Computed values

formula	space group	method	result
Sc₂La₂CSb₂	I4/mmm, No. 139	r2SCAN meta-GGA	mean La Bader volume 25.3 Å³; mean Sc Bader volume 11.4 Å³; mean C Bader volume 17.8 Å³; mean Sb Bader volume 41.6 Å³
Cu2ZnSiSe2S2	Fmm2	HSE06 hybrid DFT	calculated band-gap energy 1.99 eV
Cu₂EuLiF₈	I422, No. 97	r2SCAN+U	total magnetic moment per atom 0.67 μ_B/atom
filled skutterudite Fe₄CeP₁₂	Im3̄, No. 204	r2SCAN meta-GGA	average Bader charge of Ce 1.64 e; average Bader charge of Fe 0.27 e; average Bader charge of P -0.23 e
V6PdSn	Pm-3	r2SCAN meta-GGA	calculated band-gap energy 0.00 eV
CaIrIn4	Pmma	r2SCAN meta-GGA	G 40.0 GPa; E-modulus 101 GPa; Poisson coefficient 0.27; density ρ 8.26 g/cm³; bulk modulus −V(∂P/∂V) 72.5 GPa; universal elastic anisotropy (A_U) 0.18
BaGa2O4	Cmc21	HSE06 hybrid DFT	calculated E_g (direct) 4.93 eV; calculated energy gap including spin-orbit interaction 4.92 eV
Nb₃Ti	P4/mmm, No. 123	r2SCAN meta-GGA	plasma energy ħω_p 6.11 eV; v_F,rms 4.15 ×10⁵ m/s; ρλ 5.82 ×10⁻¹⁶ Ω m²; ħω_p,min 5.79 eV; maximum plasma frequency 6.26 eV; resistivity × MFP along the best axis 5.53 ×10⁻¹⁶ Ω m²
IrRb₂Cs₂O₄	C2/m, No. 12	HSE06 hybrid DFT	calculated band-gap energy 2.21 eV
Nd3ScO6	R-3	r2SCAN meta-GGA	first-neighbor distance r(Sc–O) 2.12 Å; first-neighbor distance r(Nd–O) 2.33 Å
Co₅MnSc₂B₂	P4/mbm, No. 127	r2SCAN meta-GGA	largest sphere-integrated spin magnetic moment 3.40 μB; mean spin-splitting energy over the uppermost 1 eV of the occupied bands 0.014 eV; average spin splitting in the lowest 1 eV of unoccupied states 0.033 eV; relative energy of the lowest-lying non-altermagnetic spin structure (lowest altermagnet taken as zero) 0.9 meV per magnetic atom
post-perovskite Fe2O3	Cmcm	r2SCAN+U shifted to the HSE06 gap	calculated E_onset − E_g 0.47 eV; optical absorption edge at 10 μm⁻¹ (direct transitions only) 3.13 eV; α_dir(589 nm) 0.00 per μm; theoretical maximum power conversion efficiency of a 0.5 μm thick solar cell from direct absorption 6.6 %
SrLiRb₂Br₅	Cmc2₁, No. 36	r2SCAN+rVV10	energy above the ground-state hull 17 meV atom⁻¹; cohesive energy E_c 3.48 eV per atom; density ρ 3.66 g/cm³
CsTlSnO3	C2/c	r2SCAN meta-GGA	energy above the ground-state hull 99 meV atom⁻¹; cohesive energy E_c 3.85 eV per atom; density ρ 6.30 g/cm³; E_form (SOC) -1.395 eV per atom
SnMgBa	P4/nmm, No. 129	r2SCAN meta-GGA	heat of formation -0.70 eV per atom
Ta₂Ag₂BaO₇	I4/mmm, No. 139	r2SCAN+SOC	spin splitting ΔE_VB 0.00 meV; valence-band spin-splitting constant 0.00 eV Å; energy separation of the spin-split conduction bands 0.00 meV; CB spin-splitting coefficient α 0.00 eV Å